Computed values

At the PBEsol+D3(BJ) level, trigonal Tl2Ga2Se3Te (space group P3m1, trigonal) (remark: doubtful: it includes the strain energy of another functional's geometry) shows a ΔE_f of -0.22 eV per atom.
According to r²SCAN+rVV10, hexagonal TaN (tantalum nitride) (space group P6_3/mmc, hexagonal) has a ΔE_f of -1.16 eV per atom. Measurements on TaN (hexagonal) find a formation enthalpy of -251 kJ/mol, or -1.3 eV/atom (298 K).
According to PBE, monoclinic HfZrO4 (HZO) (space group C2/m, monoclinic) has a ΔE_f of -3.46 eV per atom.
At the PBE+U level, rhombohedral Li2NiCr3O8 (space group R-3m, rhombohedral) shows a ΔE_f of -2.03 eV per atom.